Calculated properties

* O4SrTe (space group P21/c): G0W0 with the Bethe-Salpeter equation (from r²SCAN) computed Eg^opt (G0W0+BSE) 4.53 eV, energy of the lowest-lying direct excitonic state at the G₀W₀+BSE level 4.54 eV, computed Eb of the optical-gap exciton 0.92 eV
* Au3In4Sr2(11-21) (space group P-62m): DFT-r2SCAN surface energy per unit area 0.79 J m-2
* Te7Y5 (space group C2/m): r²SCAN+rVV10, with independent particles film extinction coefficient at 193 nm 2.00, refractive index n of the film at 193 nm 1.70, absorber thickness for OD = 3 at λ = 193 nm 54 nm
* Sc4SiN3 (space group P63/mmc): DFT-r2SCAN crystallographic density Dx 3.93 g/cm^3, formation energy with respect to competing phases 70 meV/atom, cohesive energy 6.18 eV atom⁻¹, N(EF) 0.14 per eV per atom
* delafossite CrCuO2, temperature: 300, mass of: Cr, mass: 69.7: Boltzmann equation in r²SCAN+U, with Cr's mass set to 69.7 (remark: without scattering by spins) directionally averaged κL at 300 K from the r2SCAN+U phonon BTE with one element's mass altered 59.99 W m⁻¹ K⁻¹, lattice thermal conductivity along the most conductive direction at 300 K from the Boltzmann transport equation (r2SCAN+U, atomic mass of one element changed) 68.14 W m⁻¹ K⁻¹, r2SCAN+U BTE phonon thermal conductivity κph in the direction of poorest heat conduction at 300 K, with one element's atomic mass changed 55.92 W m⁻¹ K⁻¹, lattice thermal conductivity anisotropy ratio κ_max/κ_min at 300 K (BTE, r2SCAN+U, one element's mass changed) 1.22, isotopically pure κ_lat at 300 K (orientational average, phonon BTE, r²SCAN+U, mass substitution on one element) 61.65 W m⁻¹ K⁻¹, a-axis phonon thermal conductivity κph at T = 300 K (Boltzmann transport, r2SCAN with Hubbard U, one element's mass artificially changed) 55.92 W m⁻¹ K⁻¹
* BeBr3Cs (space group R3m): DFT-HSE06 computed minimum direct energy gap 5.79 eV, computed band gap with SOC 5.29 eV
* TiSn(BO3)2 (space group R-3): DFT-HSE06 E_form -2.40 eV atom⁻¹
* CaCd3O4(001) (space group Imm2): DFT-r2SCAN surface energy per unit area 0.84 J m-2